Simulation summary

formula & system & method & remark & result \\
\hline
Si(001)-(2×1):H at an in-plane strain of +3.0% & reaction PH3(g) + H* → PH2* + H2(g) (exchange with a surface group; the two bonds swap partners) at a surface Si atom, 2.51 nm² cell & transition-state theory on rev-vdW-DF2//r²SCAN+rVV10 & not checked against measurements & log10 of the rate of crossing the barrier in s⁻¹ (from the gas at 1 Torr, per free site, 400 °C) -10.7; log10 of the rate of crossing the barrier in s⁻¹ (from the gas at 1 Torr, per free site, 600 °C) -7.5; log10 of the rate of crossing the barrier in s⁻¹ (from the gas at 1 Torr, per free site, 800 °C) -5.4; log10 of the rate of crossing the barrier in s⁻¹ (from the gas at 1 Torr, per free site, 1000 °C) -4.0; log10 of the rate constant of crossing the barrier in s⁻¹ (from the adsorbed state, 400 °C) -2.8 \\
low-cristobalite SiO$_{2}$(101) with 4.9 single silanol groups per square nanometre & reaction O-H* + B2H6 → O-B2H5* + H2 (first ligand exchange), 1.63 nm² cell & transition-state theory on RPBE//r²SCAN+rVV10 & r2SCAN+rVV10 missed its lab check on barriers; a lower path may exist; other bonds change too & log10 of the rate of crossing the barrier in s⁻¹ (from the gas at 1 Torr, per free site, 100 °C) -13.6; log10 of the rate of crossing the barrier in s⁻¹ (from the gas at 1 Torr, per free site, 200 °C) -10.3; log10 of the rate of crossing the barrier in s⁻¹ (from the gas at 1 Torr, per free site, 300 °C) -8.1; log10 of the rate of crossing the barrier in s⁻¹ (from the gas at 1 Torr, per free site, 400 °C) -6.6 \\
Si0.5Ge0.5(100)-(2×1), with one F on each dimer atom & etch step (*GeF)(*Si)2SiF + HF(g) → (*Si)2SiF2 + *GeHF (HF breaking the Si-Ge dimer bond), at the Si that starts bonded to F at 1.60, Si at 2.35, Si at 2.36 and Ge at 2.47 Å, whose 2.47 Å bond breaks, 1.22 nm² cell & transition-state theory on HSE06-D3(BJ)//r²SCAN+rVV10 & r2SCAN+rVV10 missed its lab check on barriers; one random arrangement of the alloy & log10 of the rate of crossing the barrier in s⁻¹ (from the gas at 1 Torr, per free site, 25 °C) -13.6; log10 of the rate of crossing the barrier in s⁻¹ (from the gas at 1 Torr, per free site, 250 °C) -6.5; log10 of the rate of crossing the barrier in s⁻¹ (from the gas at 1 Torr, per free site, 600 °C) -2.6; log10 of the rate constant of crossing the barrier in s⁻¹ (from the adsorbed state, 25 °C) -9.0; log10 of the rate constant of crossing the barrier in s⁻¹ (from the adsorbed state, 250 °C) 0.4; log10 of the rate constant of crossing the barrier in s⁻¹ (from the adsorbed state, 600 °C) 5.4 \\